r2SCAN+D3(BJ) run on ordered ZrS0.5Se0.5Te (Pm), sheet, 4 layers finished: work function = 5.0 eV
r2SCAN+SOC run on WPd5Cu4(110) slab (P4/mmm), 3.9 Å film finished: work function = 4.9 eV
HSE06 run on AuCu2(001) slab (I41/amd), 17.2 Å film finished: work function = 4.7 eV
r2SCAN run on TaCo3 (P63/mmc), (0001) surface, 8.2 Å film finished: work function = 4.8 eV
HSE03 run on La3AuAg3(100) slab (Imm2), 9.3 Å film finished: work function = 3.1 eV
HSE12s run on NiCu2Al2, (0001) film, about 10 Å thick (on the ordered crystal's own axes), with In for the outermost Al finished: work function = 3.6 eV
HSE06 run on Ba6Mg2In (Fmmm), (100) surface, 12.1 Å film finished: work function = 2.5 eV
PBEsol run on Ag2CuSn(100) slab (Pmmn), 9.2 Å film finished: work function = 4.6 eV
PBEsol run on Mg4PtSi2 (R-3m), (11-20) surface, 4.4 Å film finished: work function = 3.7 eV
r2SCAN run on MoPt5Cu4(110) slab (P4/mmm), 7.8 Å film finished: work function = 5.1 eV
SG4 run on AuGa(110) slab (Pnma), 4.7 Å film finished: work function = 4.4 eV
PBEsol run on Sc2InN, (10-10) film, about 14 Å thick (on the ordered crystal's own axes), with Tl for the outermost In finished: work function = 3.3 eV